Simulation summary

the gas-phase reaction MoCl5(NHtBu) → MoCl5 + NHtBu by PBE0-D3(BJ) -> Mo-N distance to the leaving ligand in the reactant 1.916 Å, total Wiberg-Mayer bond order to the leaving ligand 1.23, relaxed force constant of the bond that breaks 293 N/m, Bader charge on the leaving ligand in the reactant -0.09 e, electronic dissociation energy to unrelaxed fragments 275 kJ/mol
wurtzite-type AlN with zinc substituted on 4.17% and germanium on 4.17% of the cation sites, fully relaxed, single Al₄₄Zn₂Ge₂N₄₈ SQS by r²SCAN -> static permittivity perpendicular to c (at fixed strain) 7.97, static permittivity along c (at fixed strain) 9.34
non-crystalline SiO₂, one CH4 molecule, closest guest–host pair H···O at 1.96 Å, in one cell's bottleneck, bounded by a ring of 7 Si plus 7 O and centred 2.02 Å from the nearest atom of the glass without the guest by r2SCAN+rVV10 (remark: a learned potential made the glass) -> length of the hop over the barrier 4.8 Å, largest net move of an atom of the glass in the hop over the barrier 0.5 Å, barrier of that single hop from its shallower side (at coarser settings) 1.17 eV, barrier of that single hop from its deeper side (at coarser settings) 1.48 eV
amorphous InGaZnO₄ (a-InGaZnO₄), Ga atom (bonded to 4 O; 2.77 Å from the defect) at interstitial H (charge +1; as a hydroxyl; nearest metals In at 2.5 Å, In at 2.7 Å, In at 2.7 Å, Ga at 2.7 Å and Ga at 2.8 Å) by HSE06 on r2SCAN geometries (remark: such values missed their lab check; a learned potential made the glass) -> quadrupole coupling C_Q of ⁷¹Ga -12.2 MHz
gas-phase dissociation Hf(NEtMe)3⁺ (rearranged) → Hf(NEtMe)2 + NEtMe⁺ (rearranged) by ωB97M-V//ωB97X-D3(BJ) (remark: not checked against measurements) -> dissociation energy at 0 K 4.16 eV
CuZr2S4 (Fd-3m), r2SCAN structure by GGA-PBEsol -> mean Fermi velocity 4.52 ×10⁵ m/s
MoOF₄ adsorbed on the Mo(321) surface by r2SCAN+rVV10//rev-vdW-DF2 (remark: the same calculation in rev-vdW-DF2 missed its lab check on binding energies; some starts fell apart, so it may be short-lived) -> harmonic free energy of adsorption at 10 Pa (200 °C) -3.74 eV, harmonic free energy of adsorption at 10 Pa (300 °C) -3.46 eV, harmonic free energy of adsorption at 10 Pa (400 °C) -3.19 eV
Sc_Mo in free-standing monolayer 2H-MoSe₂ by HSE (remark: such values missed their lab check) -> transition level above valence band (+1/0) -0.10 eV, transition level below conduction band (+1/0) 2.08 eV, transition level relative to the vacuum level (+1/0) -5.83 eV, transition level above valence band (0/-1) 0.94 eV, transition level below conduction band (0/-1) 1.04 eV, transition level relative to the vacuum level (0/-1) -4.79 eV
non-crystalline TiO₂, one H2O molecule, lowest-energy site in one cell, centered 2.31 Å from the nearest atom of the pristine glass, shortest contact H–O 1.58 Å by PBE0-D3(BJ) on r2SCAN+rVV10 geometries (remark: not checked against measurements; a learned potential made the glass; for the intact gas, which may also react with the glass) -> solution energy (from the free gas, negative if bound) -0.74 eV
CH₂C(C)C(C)CHO adsorbed on the Ru(0001) surface by rev-vdW-DF2 -> net Bader charge on the adsorbate -1.46 e, work function change on adsorption (one adsorbate per 1.02 nm²) -0.30 eV, highest harmonic wavenumber of the adsorbate 3135 cm-1
yttrium nickel carbide YNiC₂ (Amm2), r2SCAN-relaxed structure, a < b < c by LAK (remark: the lattice has imaginary phonons at 295 K in one or more functionals) -> mean Fermi velocity 4.58 ×10⁵ m/s
a-HfO₂ slab with 6.7 surface OH per nm², reaction O-H* + Hf(MeCp)2Me2 → O-Hf(MeCp)2Me* + CH4 (Hf(MeCp)2Me2 = dimethylbis(methylcyclopentadienyl)hafnium) at a full inhibitor layer of acetic acid (bound by AcOH + OH* → C2H3O2* + H2O; 6.7 per nm²), less one molecule per cell,, 10 Pa gas pressure, 1.19 nm² cell by transition-state theory on optB88-vdW//r2SCAN+rVV10 (remark: not checked against measurements; a surface atom is drawn up, over an unknown barrier; one patch of a glass that a learned potential made; with estimated vibrations) -> Arrhenius activation energy of desorption of the gaseous product (250 °C) 0.02 eV, log10 of the rate constant of desorption of the gaseous product in s⁻¹ (250 °C) 12.7